Sr2Cr3As2O2 [C2, No. 5], Te(As) center, 1 of 8 replaced | PBEsol+DMFT | largest lasting moment of a d shell in the paramagnet: 3.678 μB | largest instantaneous moment of a d shell: 3.780 μB
Ba2Cu3O5 [Cmmm] | HSE06 hybrid DFT (remark: doubtful: it includes the strain energy of another functional's geometry) | formation energy: -1.3 eV per atom
Ba2Pt3Ga [Pmm2, No. 25] | OFR2 | density of states within about 0.4 eV of the Fermi level: 0.511 states/eV per atom
CdCrF6 [R-3, No. 148], neutral Cd(Cr) center, 32 atoms per supercell | r2SCAN meta-GGA | net spin moment of the cell: 4 μB | largest spin moment on one atom: 1.383 μB
Ac2MnO2Se2 [P-1, No. 2], neutral V(Se) center, 28-site supercell, all Δμ = 0 relative to the elemental phases | r2SCAN meta-GGA | formation energy: 4.6 eV
TaSi2 [P3212, No. 153], Cu(Si) center, 1 of 18 replaced | r2SCAN+D3(BJ) | density of states within about 0.4 eV of the Fermi level: 0.252 states/eV per atom
WMo2Al [P42/mmc], Re substituting for W, 1 in 8 | r2SCAN-L | density of states within about 0.4 eV of the Fermi level: 0.451 states/eV per atom
WPt9In2 [P4/mmm, No. 123] | HSE06 hybrid DFT | density of states within about 0.4 eV of the Fermi level: 0.339 states/eV per atom